{"formula": "CdZn2Se3", "case": "neutral Cd vacancy in a sheet, 36-atom cell", "xc": "r²SCAN", "separation of the outermost nuclei along the surface normal [Å]": 3.265, "greatest distance moved by any host atom [Å]": 0.392}
{"formula": "BiCuAu5", "sg": "P4/mmm, no. 123", "case": "substitutional Zn on the Cu site, on 1 of 4 sublattice sites", "xc": "PET-OMat-S (machine-learned potential)", "energy of substitution [eV]": -0.47}
{"formula": "Ni4Rh5", "sg": "I4/mmm, no. 139", "xc": "PBEsol+DMFT", "largest long-lived d-shell local moment in the paramagnetic state [μ_B]": 0.237, "largest equal-time local magnetic moment of any d shell [μ_B]": 1.291, "m*/m_band": 1.561}
{"formula": "IrCs2ClBr5(1 0 0) surface", "sg": "I4mm, no. 107", "case": "7.4 Å thick", "xc": "HSE06", "remark": "doubtful: it includes the strain energy of another functional's geometry", "surface energy per unit area [J/m^2]": 0.08}
{"formula": "ZnCuNiRh", "sg": "F-43m, no. 216", "xc": "PBEsol", "mean density of states in a window of roughly ±0.4 eV centred on EF [states/eV per atom]": 1.309}
{"formula": "lithium azide (LiN3)", "sg": "C2/m", "case": "(010) surface, 9.9 Å film", "xc": "r2SCAN+rVV10", "computed Eg (direct) [eV]": 4.304}
{"formula": "NiPdCoMn", "sg": "P4_2/mmc, no. 131", "case": "neutral Mn antisite on the Co site, pure-element reservoirs, 32-atom supercell", "xc": "PET-OMat-S (machine-learned potential)", "defect formation energy [eV]": -0.03}
{"formula": "Ru4RhNi", "sg": "P3m1", "case": "(11-20) surface, 8.0 Å film", "xc": "HISS", "mean density of states in a window of roughly ±0.2 eV centred on EF [states/eV per atom]": 0.774}
{"formula": "AuAgK2Te2", "sg": "P-6m2, no. 187", "xc": "MACE-MPA-0 (machine-learned potential)", "atomic volume [Å³/atom]": 33.4}
{"formula": "Ag8Sb(1 0 0) surface", "sg": "I4/mmm, no. 139", "case": "8.7 Å thick", "xc": "r²SCAN", "computed band gap [eV]": 0.00}
{"formula": "VSiO3", "sg": "C2/c", "case": "(001) surface, 7.4 Å film", "xc": "HSE06", "remark": "not the ground state", "maximum site-projected spin moment [μ_B]": 2.336}
{"formula": "Ti2CaO4", "sg": "Cmcm, no. 63", "case": "substitutional Na on the Ti site, on 1 of 12 sublattice sites", "xc": "r²SCAN", "mean density of states in a window of roughly ±0.4 eV centred on EF [states/eV per atom]": 0.353}